DFT results

At the r²SCAN level, ErGa (Cmcm) shows a resistivity times mean free path along worst axis of 27.8 ×10⁻¹⁶ Ω m² and a spin polarisation of current of 35 %.

According to r²SCAN, orthorhombic Ti3Pd2Al3 (Immm) has a resistivity times mean free path along worst axis of 37.0 ×10⁻¹⁶ Ω m² and a spin polarisation of current of 1 %.

According to r²SCAN, orthorhombic YSc2Ag (Pnma) has a resistivity times mean free path along worst axis of 75.1 ×10⁻¹⁶ Ω m².

According to r²SCAN, orthorhombic Y2CoCu (Amm2) has a resistivity times mean free path along worst axis of 26.5 ×10⁻¹⁶ Ω m² and a spin polarisation of current of 32 %.

At the r²SCAN level, monoclinic La8ZnGa2 (C2/m) shows a resistivity times mean free path along worst axis of 35.7 ×10⁻¹⁶ Ω m².

At the r²SCAN level, Zr5In (P-62m) shows a resistivity times mean free path along worst axis of 24.8 ×10⁻¹⁶ Ω m².

At the r²SCAN level, orthorhombic Sr2Pd2In (Fdd2) shows a resistivity times mean free path along worst axis of 47.0 ×10⁻¹⁶ Ω m².

According to r²SCAN, hexagonal ThBeSn (P63/mmc) has a resistivity times mean free path along worst axis of 46.6 ×10⁻¹⁶ Ω m².